| Formula | Symmetry | System | Functional | Remark | Result |
|---|---|---|---|---|---|
| Ni₂Cu₄Sc₂Ge | #12 | - | OFR2 | - | density of electronic states g(E) within roughly 0.4 eV on either side of the Fermi level 0.516 states/eV per atom |
| Ni2B | I4/mcm | Na substituting for Ni, 1 in 16 | HSE | - | density of electronic states g(E) within roughly 0.4 eV on either side of the Fermi level 0.359 states/eV per atom |
| D022 TaPd3 | I4/mmm | Lu substituting for Pd (site 1 of 2), 1 in 27 | HSE | - | density of electronic states g(E) within roughly 0.4 eV on either side of the Fermi level 0.341 states/eV per atom |
| CoUPb₂O₆ | #225 | - | HSE | doubtful | density of electronic states g(E) within roughly 0.4 eV on either side of the Fermi level 0.333 states/eV per atom; near-E_F spin polarization -99.70 % |
| Al₃AgZr₁₂ | #123 | neutral Vac_Zr defect (site 2 of 5), 32-atom host supercell | r²SCAN | - | density of electronic states g(E) within roughly 0.4 eV on either side of the Fermi level 0.895 states/eV per atom |
| CuAg₂Co₅ | #156 | - | GGA-PBEsol | - | density of electronic states g(E) within roughly 0.4 eV on either side of the Fermi level 0.868 states/eV per atom; near-E_F spin polarization -59.86 %; arithmetic mean of the Voigt and Reuss shear moduli 67.21 GPa; VRH Young's modulus 179.5 GPa; c11 300.9 GPa; c12 164.9 GPa |
| Ru3Al2B2 | Cmmm | Ga substituting for Al, 1 in 10 | GGA-PBEsol | - | density of electronic states g(E) within roughly 0.4 eV on either side of the Fermi level 0.427 states/eV per atom |
| Hf6RhSn2 | P-62m | neutral Hf-on-Sn antisite, 27-atom cell | r²SCAN | - | density of electronic states g(E) within roughly 0.4 eV on either side of the Fermi level 0.773 states/eV per atom |